First-principles data

formula & symmetry & system & functional & result & experiment \\
\hline
BAl4As4Sb & I-4m2 & +1.5% shear strain between [100] and [001] & DFT (r2SCAN) & min. optical phonon freq. at Γ (imag. as negative) 61.66 cm⁻¹ & - \\
triclinic NaAgHgGeSSe3 & P1, No. 1 & -2% biaxial strain in the (010) plane & PET-OMat-S (machine-learned potential) & min. optical phonon freq. at Γ (imag. as negative) 25.66 cm⁻¹ & - \\
cubic TiRuRhGe & F-43m, No. 216 & - & vdW-DF2 & min. optical phonon freq. at Γ (imag. as negative) 76.42 cm⁻¹ & - \\
orthorhombic NbW3CN3 & Pmm2, No. 25 & - & DFT (PBEsol) & min. optical phonon freq. at Γ (imag. as negative) 98.83 cm⁻¹; electron-phonon coupling constant λ 0.660; electron mean free path (EMFP) at 300 K 5.346 nm & - \\
monoclinic ordered CdGeAs0.5P1.5 & C2, No. 5 & +1% uniaxial strain along [100] & PET-OMat-S (machine-learned potential) & min. optical phonon freq. at Γ (imag. as negative) 55.58 cm⁻¹ & - \\
LaSnSbSe6 & P312 & - & DFT (PBEsol) & min. optical phonon freq. at Γ (imag. as negative) 20.72 cm⁻¹ & - \\
tetragonal Nb4CuGa & I422, No. 97 & - & MACE-MPA-0 (machine-learned potential) & min. optical phonon freq. at Γ (imag. as negative) 69.22 cm⁻¹ & - \\
B2CO & I-42d & at 5 GPa & DFT (PBEsol) & min. optical phonon freq. at Γ (imag. as negative) 423.9 cm⁻¹; mean high-frequency relative permittivity 5.122; mean long-wavelength refractive index 2.263; optical birefringence (extraordinary minus ordinary) 0.017 & - \\
hexagonal yttrium oxide & P-3m1, No. 164 & - & DFT (PBEsol) & min. optical phonon freq. at Γ (imag. as negative) 140.1 cm⁻¹; mean high-frequency relative permittivity 4.503; mean long-wavelength refractive index 2.122; optical birefringence (extraordinary minus ordinary) -0.042 & Y2O3 (C, Ia-3): refractive index = 1.915 (at 589 nm); Y2O3 (Ia-3): electronic permittivity = 3.64 \\
tetragonal Ca4AsS2Cl & I4/mmm, No. 139 & - & DFT (PBEsol) & min. optical phonon freq. at Γ (imag. as negative) 101.9 cm⁻¹ & - \\
rhombohedral ordered HgS0.4Se0.4Te0.2 & R3m, No. 160 & - & DFT (PBEsol) & min. optical phonon freq. at Γ (imag. as negative) 14.82 cm⁻¹ & - \\
SnSiGe2 & C2/m & - & DFT (LDA) & min. optical phonon freq. at Γ (imag. as negative) 51.40 cm⁻¹ & - \\